Simulation summary

Sc$_{8}$C$_{3}$N [R$\bar{3}$m]
functional: r2SCAN
modulus of elasticity in shear: 59 GPa
Young's modulus of elasticity: 146 GPa